Simulation summary

Compound; Space group; Functional; Result
Ca4Nb2O9; P-1; r2SCAN shifted to the HSE06 gap; "refractive index at 589 nm (at 38° from b) 2.06; refractive index at 589 nm (at 13° from a) 2.08; refractive index at 589 nm (at 9° from c) 2.10"
ZnMnPa2O8; C2; r2SCAN shifted to the HSE06 gap; "refractive index at 589 nm (at 20° from c) 2.48; refractive index at 589 nm (along b) 2.48; refractive index at 589 nm (at 20° from a) 2.57"
CsLa2AgSe4; Cmcm; r2SCAN+rVV10 shifted to the HSE06 gap; "refractive index at 589 nm (along a) 2.67; refractive index at 589 nm (along b) 2.59; refractive index at 589 nm (along c) 2.68"
Sc4N2S3; C2/m; r2SCAN shifted to the HSE06 gap; "refractive index at 589 nm (at 23° from c) 2.69; refractive index at 589 nm (at 15° from a) 2.74; refractive index at 589 nm (along b) 2.76"
Y4O4Te3; Amm2; r2SCAN shifted to the HSE06 gap; "refractive index at 589 nm (along a) 3.26; refractive index at 589 nm (along b) 2.73; refractive index at 589 nm (along c) 2.59"
Tl2PtS2; Pbam; r2SCAN shifted to the HSE06 gap; "refractive index at 589 nm (along a) 4.06; refractive index at 589 nm (along b) 3.93; refractive index at 589 nm (along c) 5.04"
CaCu2O4; I4_1/amd; r2SCAN shifted to the HSE06 gap; "refractive index at 589 nm (across c) 2.49; refractive index at 589 nm (along c) 1.73"
K2TiSb2Se6; C2/m; r2SCAN+rVV10 shifted to the HSE06 gap; "refractive index at 589 nm (along a) 1.57; refractive index at 589 nm (along b) 1.57; refractive index at 589 nm (perpendicular to the ab plane) 2.89"
Li2ThSb2; P-3m1; r2SCAN+rVV10 shifted to the HSE06 gap; "refractive index at 589 nm (across c) 4.34; refractive index at 589 nm (along c) 3.61"
Mg4SnSe6; Cc; r2SCAN+rVV10 shifted to the HSE06 gap; "refractive index at 589 nm (at 30° from c) 2.44; refractive index at 589 nm (at 12° from a) 2.48; refractive index at 589 nm (along b) 2.63"
NaNbOCl4; C2; r2SCAN+rVV10 shifted to the HSE06 gap; "refractive index at 589 nm (along b) 1.97; refractive index at 589 nm (at 7° from a) 2.06; refractive index at 589 nm (nearly perpendicular to the ab plane) 2.14"
Cu3Zn(P2O7)2; P21/c; r2SCAN shifted to the HSE06 gap; "refractive index at 589 nm (at 49° from a) 1.72; refractive index at 589 nm (along b) 1.73; refractive index at 589 nm (at 32° from c) 1.78"
Cs2PbUS4; P2/m; r2SCAN+rVV10 shifted to the HSE06 gap; "refractive index at 589 nm (nearly perpendicular to the ab plane) 2.23; refractive index at 589 nm (at 5° from a) 2.41; refractive index at 589 nm (along b) 2.45"
Ga3AsTeSe2; Cm; r2SCAN+rVV10 shifted to the HSE06 gap; "refractive index at 589 nm (at 25° from a) 3.29; refractive index at 589 nm (at 16° from c) 3.30; refractive index at 589 nm (along b) 3.34"
CsY5S8; C2/m; r2SCAN+rVV10 shifted to the HSE06 gap; "refractive index at 589 nm (at 18° from c) 2.32; refractive index at 589 nm (at 32° from a) 2.38; refractive index at 589 nm (along b) 2.42"
CsCm2Ti2NbO10; Cm; r2SCAN shifted to the HSE06 gap; "refractive index at 589 nm (along a) 2.14; refractive index at 589 nm (along b) 2.15; refractive index at 589 nm (along c) 2.20"
CaZnSbH; P3m1; r2SCAN shifted to the HSE06 gap; "refractive index at 589 nm (across c) 3.80; refractive index at 589 nm (along c) 3.30"
CsKSiSe3; C2/m; r2SCAN+rVV10 shifted to the HSE06 gap; "refractive index at 589 nm (along b) 2.02; refractive index at 589 nm (at 11° from a) 2.15; refractive index at 589 nm (at 48° from c) 2.17"
FrBi2F7; Cmmm; r2SCAN shifted to the HSE06 gap; "refractive index at 589 nm (along a) 1.69; refractive index at 589 nm (along b) 1.71; refractive index at 589 nm (along c) 1.74"
CuSbS2 (copper antimony disulfide); Cc; r2SCAN shifted to the HSE06 gap; "refractive index at 589 nm (along b) 3.58; refractive index at 589 nm (at 31° from a) 3.69; refractive index at 589 nm (at 43° from c) 4.03"
Ba2BiRuO6; P6_3/mmc; r2SCAN shifted to the HSE06 gap; "refractive index at 589 nm (across c) 2.77; refractive index at 589 nm (along c) 3.12"
C12H9AuCl3N3; P-1; r2SCAN+rVV10 shifted to the HSE06 gap; "refractive index at 589 nm (at 47° from a) 1.83; refractive index at 589 nm (at 23° from b) 2.08; refractive index at 589 nm (another way at 47° from a) 2.18"
MnSnO3 (manganese metastannate); C2/c; r2SCAN+U shifted to the HSE06 gap; "refractive index at 589 nm (at 11° from c) 1.96; refractive index at 589 nm (along b) 1.96; refractive index at 589 nm (at 17° from a) 1.99"
In4SeS3; Pmn2_1; r2SCAN+rVV10 shifted to the HSE06 gap; "refractive index at 589 nm (along a) 3.59; refractive index at 589 nm (along b) 3.06; refractive index at 589 nm (along c) 2.75"
FrAgPaSe3; Cmcm; r2SCAN+rVV10 shifted to the HSE06 gap; "refractive index at 589 nm (along a) 2.42; refractive index at 589 nm (along b) 2.23; refractive index at 589 nm (along c) 2.44"
MgAl2Se2S2; R-3m; r2SCAN+rVV10 shifted to the HSE06 gap; "refractive index at 589 nm (across c) 2.33; refractive index at 589 nm (along c) 2.34"
Cs3Li2CeCl9; P-3m1; r2SCAN+rVV10 shifted to the HSE06 gap; "refractive index at 589 nm (across c) 1.82; refractive index at 589 nm (along c) 1.86"
CsYTiS4; P21/m; r2SCAN+rVV10 shifted to the HSE06 gap; "refractive index at 589 nm (perpendicular to the ab plane) 2.35; refractive index at 589 nm (along b) 2.38; refractive index at 589 nm (along a) 2.49"
TlBiMg2O6; R3; r2SCAN shifted to the HSE06 gap; "refractive index at 589 nm (across c) 2.48; refractive index at 589 nm (along c) 2.36"
Ba2TiMoO6; I4/mmm; r2SCAN+U shifted to the HSE06 gap; "refractive index at 589 nm (across c) 2.86; refractive index at 589 nm (along c) 3.00"
NaLi2USe4; I4/mmm; r2SCAN shifted to the HSE06 gap; "refractive index at 589 nm (across c) 3.55; refractive index at 589 nm (along c) 3.04"
C6H4Cl2O2; P21/c; r2SCAN+rVV10 shifted to the HSE06 gap; "refractive index at 589 nm (at 19° from a) 1.55; refractive index at 589 nm (along b) 1.91; refractive index at 589 nm (at 12° from c) 2.06"